Calculated properties

DFT-r2SCAN predicts that Mn3Pd12Bi (P4/mmm) has an E<sub>f</sub> of -0.33 eV atom⁻¹.

DFT-r2SCAN predicts that tetragonal Y<sub>5</sub>Au<sub>2</sub>Bi (I4/mcm) has an E<sub>f</sub> of -0.81 eV atom⁻¹.

DFT-r2SCAN predicts that orthorhombic SrZr<sub>4</sub>N<sub>6</sub> (Cmcm) has an E<sub>f</sub> of -1.76 eV atom⁻¹.

DFT-r2SCAN predicts that cubic perovskite strontium metasilicate has an E<sub>f</sub> of -2.99 eV atom⁻¹. In experiments on SrSiO3 (C2/c), the formation enthalpy is -1633.9 kJ/mol (298 K).

r2SCAN+rVV10 predicts that C2H5ClN4 (P21/c) has an E<sub>f</sub> of -0.13 eV atom⁻¹.

DFT-r2SCAN predicts that rhombohedral Na<sub>3</sub>Tl<sub>3</sub>SnO<sub>8</sub> (R-3m) has an E<sub>f</sub> of -1.33 eV atom⁻¹.

DFT-r2SCAN predicts that Y4Au5In (P4/mmm) has an E<sub>f</sub> of -0.81 eV atom⁻¹.

DFT-r2SCAN gives monoclinic CaMgTi<sub>2</sub>O<sub>6</sub> (C2/c) an E<sub>f</sub> of -3.27 eV atom⁻¹.

r2SCAN+U gives hexagonal KFe(HPO<sub>3</sub>)<sub>2</sub> (P6<sub>3</sub>mc) an E<sub>f</sub> of -1.92 eV atom⁻¹.

DFT-r2SCAN predicts that orthorhombic NbPdPt (Pmmm) has an E<sub>f</sub> of -0.62 eV atom⁻¹.

r2SCAN+rVV10 predicts that triclinic C<sub>8</sub>H<sub>30</sub>N<sub>4</sub>O<sub>12</sub>P<sub>4</sub> (P-1) has an E<sub>f</sub> of -0.83 eV atom⁻¹.

DFT-r2SCAN predicts that tetragonal YCu<sub>4</sub>P<sub>3</sub> (P4/nmm) has an E<sub>f</sub> of -0.51 eV atom⁻¹.

DFT-r2SCAN gives Ti2NiCu3 (Fddd) an E<sub>f</sub> of -0.14 eV atom⁻¹.

DFT-r2SCAN predicts that cubic MgZr<sub>7</sub> (Fm-3m) has an E<sub>f</sub> of 0.10 eV atom⁻¹.

r2SCAN+rVV10 gives trigonal NaTlCaBr<sub>6</sub> (P-31c) an E<sub>f</sub> of -1.41 eV atom⁻¹.

DFT-r2SCAN predicts that tetragonal CrMn<sub>4</sub>Al<sub>3</sub> (P4/mmm) has an E<sub>f</sub> of -0.21 eV atom⁻¹.

r2SCAN+rVV10 gives monoclinic HfNbS<sub>4</sub> (P2/m) an E<sub>f</sub> of -1.44 eV atom⁻¹.

r2SCAN+rVV10 gives orthorhombic Hg<sub>3</sub>TeCl<sub>4</sub> (Pbca) an E<sub>f</sub> of -0.74 eV atom⁻¹.

DFT-r2SCAN predicts that La3Ni2Rh2As4 (P-3m1) has an E<sub>f</sub> of -1.10 eV atom⁻¹.

r2SCAN+U+rVV10 predicts that Li2SrMnCl8 (P-1) has an E<sub>f</sub> of -1.75 eV atom⁻¹.

r2SCAN+rVV10 gives tetragonal Cs<sub>2</sub>CaAt<sub>2</sub>Cl<sub>2</sub> (I4/mmm) an E<sub>f</sub> of -2.14 eV atom⁻¹.

DFT-r2SCAN gives tetragonal V<sub>5</sub>GaB<sub>2</sub> (I4/mcm) an E<sub>f</sub> of -0.56 eV atom⁻¹.

r2SCAN+rVV10 gives cubic Cs<sub>2</sub>AgEuCl<sub>6</sub> (Fm-3m) an E<sub>f</sub> of -2.09 eV atom⁻¹.

r2SCAN+rVV10 gives triclinic C<sub>26</sub>H<sub>34</sub>N<sub>4</sub>O<sub>10</sub> (P-1) an E<sub>f</sub> of -0.39 eV atom⁻¹.

r2SCAN+rVV10 predicts that orthorhombic CH<sub>5</sub>MnO<sub>4</sub>P (Pnma) has an E<sub>f</sub> of -1.29 eV atom⁻¹.

DFT-r2SCAN gives monoclinic LaAlO<sub>3</sub> (lanthanum aluminum oxide) (C2/c) an E<sub>f</sub> of -3.48 eV atom⁻¹. As measured, La2Al2O6 (R-3c) has a formation enthalpy of -3588 kJ/mol (298 K).

r2SCAN+rVV10 predicts that monoclinic La<sub>6</sub>Sb<sub>3</sub>AsS<sub>2</sub> (C2/m) has an E<sub>f</sub> of -1.86 eV atom⁻¹.

DFT-r2SCAN gives Ti2Fe2Co2InGa (P-4m2) an E<sub>f</sub> of -0.21 eV atom⁻¹.

r2SCAN+rVV10 gives triclinic C<sub>13</sub>H<sub>13</sub>BrO<sub>4</sub>S (P-1) an E<sub>f</sub> of -0.24 eV atom⁻¹.

r2SCAN+rVV10 predicts that tetragonal C<sub>14</sub>H<sub>18</sub>Cl<sub>2</sub>HgN<sub>2</sub> (P-4b2) has an E<sub>f</sub> of -0.15 eV atom⁻¹.

r2SCAN+rVV10 predicts that monoclinic Cd<sub>2</sub>AsCl<sub>2</sub> (P2<sub>1</sub>/c) has an E<sub>f</sub> of -0.91 eV atom⁻¹.

DFT-r2SCAN predicts that tetragonal NbPdPtAl (P4mm) has an E<sub>f</sub> of -0.75 eV atom⁻¹.